{"compound": "HfSi3O8", "space_group": "C2/m", "method": "CHGNet 0.3.0 (machine-learned potential)", "average volume per atom [Å³ per atom]": 9.1}
{"compound": "Mg₂SnGeO₆", "space_group": "R3", "system": "uniaxial strain ∥ [112̄0]: +2%, transverse dimensions constant", "method": "r²SCAN+rVV10", "remark": "doubtful", "harmonic average of the effective mass of holes over crystal directions [m₀]": 1.932}